First-principles data

With r2SCAN meta-GGA, we obtain for Al on Sc's site paired with one Sc vacancy in Al3Sc (space group Pm-3m) (remark: this method missed its lab check on diffusion in compounds) an effective formation energy (stoichiometric crystal at 300 °C) of 3.09 eV.

With LDA on r2SCAN+rVV10 geometries, we obtain for a free-standing (101) film of 6 cation layers cut from rutile (P42/mnm) TiO2 (2×1 cell, with 2 NH3 taken up on each face per 50 Å² cell) (remark: not checked against measurements; sensitive to the arrangement of H) a magnitude of the difference between its faces' vacuum levels of 0.00 eV.